DFT results

Task: estimate the r2SCAN meta-GGA result for Nb₃S₄ (Pmma, No. 51).
Answer: formation energy -1.25 eV/atom

Task: estimate the r2SCAN meta-GGA result for η-Mn₃N₂ (I4/mmm, No. 139).
Answer: shear modulus 93 GPa and Young's modulus 229 GPa